DFT results

r2SCAN+rVV10 predicts that cesium thallium silver bromide (Cs$_3$Tl$_2$AgBr$_9$) [P$\bar{3}$m1] has a bare plasma frequency ω$_{pl}$ of 2.01 eV, a √⟨v_F²⟩ of 7.72 ×10⁵ m/s, a resistivity–mean free path product (ρλ) of 95.8 ×10⁻¹⁶ Ω m², a minimum unscreened plasma frequency of 1.71 eV, a max. plasma freq. of 2.15 eV and a product of resistivity and electron mean free path along the most favourable axis of 83.0 ×10⁻¹⁶ Ω m².